First-principles data

RhH adsorbed on Si-terminated MnP-type RhSi(011) (axes b < a < c) was studied in rev-vdW-DF2, where its shortest adsorbate-to-substrate Rh–Si bond distance equals 2.23 Å, its shortest adsorbate-surface Rh-Rh bond length equals 2.69 Å, its shortest adsorbate-to-substrate H–Rh bond distance equals 1.95 Å and its d(Rh–H) in the adsorbate equals 1.69 Å.